First-principles data

ordered Hf₀.₅Zr₀.₅O₂ [Pc], substitutional Ta on the Hf site paired with interstitial H (Ta_Hf–Hᵢ), polar orthorhombic phase, Hf and Zr in alternate (001) planes, charge -1, spin 1/2, about C1 symmetry, nucleus: Zr with 7 O at 2.03 to 2.27 Å, 3.42 Å from the atom with the most spin by DD-PBE0 on HSE06 geometries (remark: hardly checked against measurements for such a metal; the isotropic part lacks core polarization) → ⁹¹Zr anisotropic hyperfine coupling constant b (A∥ = a + 2b) 0.66 MHz
monoclinic ZrO2 [P21/c], F on O's site next to Ga on Zr's site, charge +1, spin 1/2, on the O site with 3 Zr at a mean 2.09 Å, about C1 symmetry, nucleus: Zr with 7 O at 2.03 to 2.30 Å, 2.3 Å from the atom with the most spin by r2SCAN on HSE06 geometries (remark: a lower, rearranged state exists; the isotropic part lacks core polarization; in a test radical the isotropic part was over 25% off the all-electron value) → ⁹¹Zr anisotropic hyperfine coupling constant b (A∥ = a + 2b) 0.49 MHz
ZrSiO₄ [I4₁/amd], substitutional La on the Zr site paired with substitutional La on the Zr site (La_Zr–La_Zr), charge +2, spin 2, about C2 symmetry, nucleus: Zr with 8 O at 2.05 to 2.30 Å, 2.11 Å from the atom with the most spin, mean of 2 alike by DFT-HSE06 (remark: the defect's images may have set the spin's place; the isotropic part lacks core polarization) → ⁹¹Zr anisotropic hyperfine coupling constant b (A∥ = a + 2b) 0.13 MHz